{"formula": "SiC", "sg": "P63mc", "case": "Si vacancy at the Si core of the Frank partial of vacancy type, 4H polytype, Burgers vector 1/4[0001], line along ⟨11-20⟩, fault plane (0001), lowest core structure found, one defect per 12.3 Å of line", "xc": "HSE06 on r²SCAN geometries", "remark": "the same calculation in r2SCAN missed its lab check in Si; a neighbour fills the vacancy at the core or in the bulk", "defect–dislocation interaction energy, attraction counted as positive, Fermi energy 0.59 eV above the valence band edge [eV]": 3.38, "defect–dislocation interaction energy, attraction counted as positive, Fermi energy 2.27 eV above the valence band edge [eV]": 3.87}
{"formula": "cubic NbC", "case": "r2SCAN-optimized geometry", "xc": "PBEsol + Boltzmann transport with a constant relaxation time", "remark": "the same calculation in r2SCAN missed its lab check on Hall coefficients for a constant mean free path", "normal Hall coefficient at 295 K (low field, negative for n-type conduction) [×10⁻¹⁰ m³/C]": -0.869}
{"formula": "a-In–Ga–Zn–O with cation ratio In:Ga:Zn = 5:1:6", "case": "O atom (bonded to 1 In and 3 Zn; 3.62 Å from the defect) at an O vacancy (charge 0; the missing O was bonded to 2 In and 1 Ga; nearest metals Ga at 1.5 Å, In at 1.8 Å, Zn at 3.2 Å, In at 3.3 Å and Zn at 3.4 Å)", "xc": "DFT (r2SCAN)", "remark": "such values missed their lab check; a learned potential made the glass; includes a lasting rearrangement of the glass", "C_Q (e²qQ/h) of ¹⁷O [MHz]": 1.99, "quadrupolar asymmetry": 0.61}
{"formula": "*NH2 → *NH + *H on C54-TiSi2(111) (Si-terminated)", "xc": "rev-vdW-DF2", "remark": "this method missed its lab check", "barrier height from the adsorbed reactant to the transition state [eV]": 1.13}
{"formula": "RuAl", "sg": "Pm-3m", "case": "Mn migration by the vacancy mechanism, on Al's site, paired with a vacancy of Al", "xc": "optB86b-vdW on r²SCAN geometries", "remark": "not checked against measurements; activation energies built on it missed their lab check", "Em (3D) [eV]": 3.92, "E_saddle,max (solute hops) − E_min (solute–vacancy pair) [eV]": 3.92}
{"formula": "H2 adsorbed on the Mo(110) surface precovered with 4.5 × 10^14 N(CH3)2/cm²", "case": "cell cross-section 1.12 nm^2", "xc": "rev-vdW-DF2", "remark": "it may split as it lands", "H–H bond distance in the adsorbate [Å]": 0.75}
{"formula": "bilayer of MoSSe (S-Mo-Se from the bottom) in AbA AcA stacking", "case": "stacking listed bottom to top, anions in uppercase", "xc": "optB86b-vdW", "remark": "not checked against measurements; sensitive to the choice of valence shells", "stacking energy relative to AbA BaB [meV per unit cell]": 70.44, "interlayer distance between facing atomic planes [Å]": 3.676}
{"formula": "gaseous SiF4(NHMe2)", "case": "name: (dimethylamine)tetrafluorosilicon", "xc": "ωB97M-V//ωB97X-D3(BJ)", "N 2p AO contribution to the ionized MO (vertical ionization) [%]": 49, "F 2p AO contribution to the ionized MO (vertical ionization) [%]": 19, "H 1s AO contribution to the ionized MO (vertical ionization) [%]": 16, "C 2p AO contribution to the ionized MO (vertical ionization) [%]": 10, "r_rms (ionized orbital, vertical ionization) [Å]": 1.7}
{"formula": "Si–O bond scission in Si(CH3)2(OH)-OSiH3, a molecular model of low-k organosilicate glass, via acidic hydrolysis with H3O⁺ in water", "case": "3 extra explicit H2O, [etchant] = 1 M, associative pathway", "xc": "ωB97M-V/C-PCM//B3LYP-D4", "remark": "this method missed its lab check; probably too high, as the hydronium must stay beside the bond", "Gibbs free energy barrier at 25 °C (largest rise from the reactants or any preceding minimum) [kJ mol⁻¹]": 99.6, "log10(k_Eyring/s⁻¹) per bond at 25 °C with 1 mol/L etchant": -4.7}
{"formula": "cubic Al", "sg": "Fm-3m", "case": "free-standing [100] nanowire (d = 1.03 nm), longitudinal transport at 300 K, 21 atoms per period, from projections onto atom-centered spheres", "xc": "DFT (r2SCAN)", "relative contribution of under-coordinated atoms to the ballistic conductance [%]": 76.0}
{"formula": "SiCl3I_ads → SiCl3_ads + I_ads on silicon-terminated tetragonal WSi2(112)", "xc": "harmonic transition-state theory on rev-vdW-DF2", "remark": "this method missed its lab check on barriers", "log10 of the forward rate constant in s⁻¹ at 200 °C": 9.1, "log10 of the forward rate constant in s⁻¹ at 300 °C": 9.7, "log10 of the forward rate constant in s⁻¹ at 400 °C": 10.1, "log10 of the backward rate constant in site⁻¹ s⁻¹ at 300 °C and unit coverages": -4.8, "log10 of the reactive sticking probability at 300 °C": -2.8}
{"formula": "SiH2I2 adsorbed on hydroxylated hexagonal La2O3(0001) with 10.0 OH per nm²", "case": "non-dissociative adsorption, θ = 0.83 nm⁻²", "xc": "rev-vdW-DF2//r²SCAN+rVV10", "remark": "not checked against measurements; partly dissociated, with a bond stretched by over 18%; distant slab atoms move, so it may depend on the cell's size; one of several forms of this termination; the surface is metastable, as it has a lower form; at best metastable, as a reacted form is lower in r2SCAN+rVV10; a bond of the surface opens", "adsorption energy, negative when adsorption is favourable [eV]": -1.20}
{"formula": "amorphous In-Ga-Zn oxide (In:Ga:Zn = 3:1:1)", "case": "Ga atom (bonded to 4 O; to 5 O without the defect; 2.01 Å from the defect) at an O vacancy (charge +2; the missing O was bonded to 1 In and 2 Ga; nearest metals Ga at 2.0 Å, In at 2.1 Å, Ga at 2.3 Å, Zn at 2.7 Å and In at 3.4 Å)", "xc": "HSE06 on r²SCAN geometries", "remark": "such values missed their lab check; a learned potential made the glass", "⁷¹Ga C_Q [MHz]": 28.5}
{"formula": "interstitial C at the coincidence interface of Si-terminated NiSi2(111) with Ti-terminated TiN(111)", "case": "1 solute per 0.88 nm², 7:12 surface unit cell match, twist angle 10.9°, TiN strain -2.8% and -2.8%", "xc": "RPBE", "remark": "not checked against measurements; an idealized interface, with no sites tried inside the TiN", "E_seg,min (bulk interstitial reference in NiSi2, negative = bound) [eV]": -2.16}
{"formula": "gaseous GeCl2Br", "case": "name: bromodichlorogermyl radical", "xc": "CCSD(T)//ωB97X-D3(BJ)", "remark": "not checked against measurements", "first vertical ionization energy [eV]": 9.38, "first adiabatic ionization energy [eV]": 8.30, "vertical electron affinity [eV]": 2.99, "EA_adiab [eV]": 3.85, "first VDE of the corresponding monoanion [eV]": 4.50}
{"formula": "Nb + Ir system (two neutral atoms in free space)", "case": "lowest electronic state found, head-on collision, vs. center-of-mass energy", "xc": "scalar-relativistic r²SCAN", "remark": "not checked against measurements", "distance of closest approach at 300 eV [Å]": 0.948, "distance of closest approach at 1000 eV [Å]": 0.719, "distance of closest approach at 3000 eV [Å]": 0.527}